Simulation summary

Within LDA, Sc1 V2 (P6/mmm) (under biaxial strain of +3% in the (0001) plane) is found to have a density of states within about 0.2 eV of the Fermi level of 1.172 states/eV per atom, a mean Fermi velocity of 2.513 10⁵ m/s, an energy relative to the unstrained cell of 20.44 meV/atom and a mean in-plane stress, positive in tension of 7.035 GPa.
Within PBEsol, a free-standing 2D crystal of Cd1 O6 Sn5 (remark: doubtful) is found to have an electron affinity of 3.25 eV.